First-principles data

KCuSe in P63/mmc by HSEsol => calculated VBM–CBM gap 1.3 eV